Computed values

With r2SCAN+rVV10, we obtain for a free-standing (101) film of 4 cation layers cut from polar orthorhombic (Pca21) ZrO2 (polar axis c, with 3 H2O taken up on each face and 1 × (H⁺ taken off on the positive face and H⁺ added on the negative face) per 37 Å² cell) (remark: not checked against measurements) a surface stress along the 5.06 Å cell edge (tensile positive) of 0.64 N/m, a tension-positive surface stress at right angles to the cell's 5.06 Å side of 0.89 N/m and a magnitude of the surface stress fxy (x along the 5.06 Å cell edge) of 0.71 N/m.

With r2SCAN+rVV10, we obtain for a free-standing (110) slab of tetragonal (P42/nmc) Hf0.5Zr0.5O2 with 2 cation layers (indexed on a 3.6 × 3.6 × 5.2 Å cell, Hf and Zr in alternate planes, with 2 H2O taken up on each face per 26 Å² cell) (remark: not checked against measurements) a surface stress along the 5.06 Å cell edge (tensile positive) of -0.67 N/m, a tension-positive surface stress at right angles to the cell's 5.06 Å side of -0.76 N/m and a magnitude of the surface stress fxy (x along the 5.06 Å cell edge) of 0.03 N/m.